Crystal  Space group  Functional  Remark  Excess enthalpy over a mechanical mixture of Cmc21 Sr$_{2}$SnSb$_{2}$ and Cmc21 Sr$_{2}$SnP$_{2}$ [meV atom⁻¹]
Sr$_{4}$Sn$_{2}$Sb$_{3}$P  Cm  SOGGA11-X  doubtful: it includes the strain energy of another functional's geometry  27.39